Within r2SCAN+rVV10, a-SiO₂–B₂O₃–ZnO–La₂O₃ (57.7 mol% SiO₂, 15.3 mol% B₂O₃, 19.6 mol% ZnO, 7.4 mol% La₂O₃) (remark: a learned potential made the glass) is found to have a mean bond length ⟨d⟩ of 1.821 Å and a formation energy per atom of -2.79 eV/atom.